First-principles data

With revPBE, we obtain for Cu3Zn2Pd (P-3m1) an electronic density of states near the Fermi level (within about 0.4 eV) of 0.332 states/eV per atom.
Calculations on LiInTa2N4 (F222) with r2SCAN yield an electronic density of states near the Fermi level (within about 0.4 eV) of 0.254 states/eV per atom.
Calculations on Ta_Nb in Mo2Nb (No. 69) (dopant: Ta, 25%) with revTPSS yield an electronic density of states near the Fermi level (within about 0.4 eV) of 0.592 states/eV per atom.
With r2SCAN, we obtain for BaCdSnH2 (P3m1) an electronic density of states near the Fermi level (within about 0.4 eV) of 0.039 states/eV per atom.
Calculations on V_Te^{0} (next to 2 Al and 2 Cd) in AlCd2AgTe4 (No. 25) (32-atom supercell) with PBEsol (remark: doubtful: the average over energy may be far from the value at the Fermi level itself, and can even change the other way) yield an electronic density of states near the Fermi level (within about 0.4 eV) of 0.063 states/eV per atom.
Calculations on AlCu (P-6m2) with optB88-vdW (remark: doubtful) yield an electronic density of states near the Fermi level (within about 0.4 eV) of 0.229 states/eV per atom.
Calculations on a neutral Ge-on-C antisite (site 2 of 5) in GeSi5C5Sn (P3m1) (36-atom cell) with PBEsol yield an electronic density of states near the Fermi level (within about 0.4 eV) of 0.155 states/eV per atom.
Calculations on Al6Co2RhRu3 (No. 10) with PBEsol yield an electronic density of states near the Fermi level (within about 0.4 eV) of 0.500 states/eV per atom.
With PBE, we obtain for Zr2TiN3 (No. 164) an electronic density of states near the Fermi level (within about 0.4 eV) of 0.363 states/eV per atom.
Calculations on Zn_Ru in Al2CoRu (No. 225) (1 in every 8 substituted) with WC yield an electronic density of states near the Fermi level (within about 0.4 eV) of 0.394 states/eV per atom.
With PBEsol, we obtain for O_N in Ta6CN2 (No. 162) (1 in every 6 substituted) an electronic density of states near the Fermi level (within about 0.4 eV) of 0.348 states/eV per atom.
Calculations on O_N (site 4 of 4) in AlGa2N2P (No. 156) (1 in every 12 substituted) with PBE+D3(BJ) yield an electronic density of states near the Fermi level (within about 0.4 eV) of 0.099 states/eV per atom.